Simulation summary

compound & symmetry & system & functional & remark & result \\
\hline
SrHCl & P63/mmc & - & DFT-PBE & doubtful & hole mass (harmonic mean over directions) 0.847 m_e \\
GeSi3O8 & No. 12 & +2% biaxial strain in the (100) plane & DFT-PBEsol & - & hole mass (harmonic mean over directions) 1.271 m_e; energy relative to the unstrained cell 10.50 meV/atom; mean in-plane stress, positive in tension 10.47 GPa \\
InScZnO4 (indium scandium zinc oxide) & No. 160 & +1% uniaxial strain along [11-20] & DFT-PBEsol & - & hole mass (harmonic mean over directions) 1.845 m_e \\
Ga2InBN4 & No. 6 & - & DFT-PBE & - & hole mass (harmonic mean over directions) 0.390 m_e \\
Sc3In2N5 (scandium indium nitride) & No. 71 & - & DFT-PBE & - & hole mass (harmonic mean over directions) 0.518 m_e \\
BaCaSn2O6 & P4/mmm & - & revPBE+D3 & doubtful & hole mass (harmonic mean over directions) 1.085 m_e \\
beta-sodium disulfide & - & at 4 GPa & optB88-vdW & doubtful & hole mass (harmonic mean over directions) 0.895 m_e \\
cubic BTO & No. 221 & - & PBE+U & doubtful & hole mass (harmonic mean over directions) 1.186 m_e \\
Ga2PAs & No. 115 & -0.5% biaxial strain in the (100) plane & DFT-PBEsol & - & hole mass (harmonic mean over directions) 0.149 m_e; energy relative to the unstrained cell 0.559 meV/atom; mean in-plane stress, positive in tension -0.850 GPa \\
normal spinel cobalt gallate & - & - & DFT-PBEsol & - & hole mass (harmonic mean over directions) 3.121 m_e \\
Pb2TiZrO6 (lead titanium zirconium oxide) & No. 123 & at 4.5 GPa & DFT (LDA) & - & hole mass (harmonic mean over directions) 0.421 m_e \\
Mo4S3Se3Te2 & P3m1 & - & PBE+D3(BJ) & doubtful: the gap is so narrow that the bands may be inverted & hole mass (harmonic mean over directions) 0.965 m_e \\
AgAuS (silver gold sulfide) & No. 63 & -0.75% biaxial strain in the (001) plane & DFT-PBEsol & - & hole mass (harmonic mean over directions) 0.121 m_e \\
CSi7 & No. 121 & - & GFN1-xTB (tight binding) & doubtful & hole mass (harmonic mean over directions) 0.501 m_e \\
defect chalcopyrite HgGa2Se4 & I-4 & - & MS2 & - & hole mass (harmonic mean over directions) 0.272 m_e \\
BaSrHf2O6 (barium strontium hafnium oxide) & No. 123 & - & DFT (LDA) & doubtful & hole mass (harmonic mean over directions) 1.174 m_e \\
InAl2Sb3 (indium aluminum antimonide) & No. 1 & +4.5% uniaxial strain along [001] & DFT-r2SCAN & - & hole mass (harmonic mean over directions) 0.134 m_e; energy relative to the unstrained cell 14.96 meV/atom; uniaxial stress, positive in tension 3.378 GPa \\
Al3GaCdZnO8 & No. 160 & - & r2SCAN+D3(BJ) & - & hole mass (harmonic mean over directions) 1.091 m_e \\
Y3In5N8 (yttrium indium nitride) & No. 35 & -2.4% biaxial strain in the (001) plane & rVV10 & doubtful & hole mass (harmonic mean over directions) 0.629 m_e \\
HgZnS2 (mercury zinc sulfide) & No. 186 & +1.5% uniaxial strain along [1-100] & PBE+D3(BJ) & - & hole mass (harmonic mean over directions) 0.227 m_e; energy relative to the unstrained cell 0.664 meV/atom; uniaxial stress, positive in tension 0.617 GPa \\
HfSi3O8 & C2 & - & DFT-PBE & doubtful & hole mass (harmonic mean over directions) 2.215 m_e \\
AlBN2 & No. 115 & - & DFT-PBEsol & doubtful & hole mass (harmonic mean over directions) 0.717 m_e \\
Mo2SSe3 & No. 156 & +2% biaxial strain in the (0001) plane, other dimensions held & r2SCAN+D3(BJ) & - & hole mass (harmonic mean over directions) 0.792 m_e; energy relative to the unstrained cell 10.97 meV/atom; mean in-plane stress, positive in tension 4.507 GPa \\
In2Al5As7 (indium aluminum arsenide) & No. 119 & - & DFT-PBEsol & - & hole mass (harmonic mean over directions) 0.179 m_e \\
WCrO6 (tungsten chromium oxide) & No. 11 & +3% biaxial strain in the (001) plane, other dimensions held & DFT (LDA) & - & hole mass (harmonic mean over directions) 1.922 m_e \\
In2SiF6 & No. 225 & - & DFT-PBEsol & doubtful & hole mass (harmonic mean over directions) 1.842 m_e \\
ZrHfGeSiS8 & No. 82 & - & DFT-PBE & doubtful: the gap is so narrow that the bands may be inverted & hole mass (harmonic mean over directions) 0.595 m_e \\
antimony sulfide & - & nanosheet, +2.4% biaxial strain in its plane & DFT-PBE & doubtful & hole mass (harmonic mean over directions) 0.514 m_e \\
Al3P2As & Imm2 & - & DFT-r2SCAN & - & hole mass (harmonic mean over directions) 0.366 m_e; shear modulus (Hill average) 49.87 GPa; Young's modulus (Hill average) 125.4 GPa; Poisson's ratio (Hill average) 0.257; Vickers hardness (empirical estimate) 7.530 GPa \\
LiCuBr2 (lithium copper bromide) & No. 31 & - & DFT-PBE & doubtful & hole mass (harmonic mean over directions) 1.054 m_e \\
GeSb2S2Te2 & - & nanosheet, -0.8% biaxial strain in its plane & DFT (LDA) & - & hole mass (harmonic mean over directions) 1.950 m_e \\
Ga5AlN6 & Cm & -3.6% uniaxial strain along [010], other dimensions held & revPBE+D3(BJ) & - & hole mass (harmonic mean over directions) 0.498 m_e \\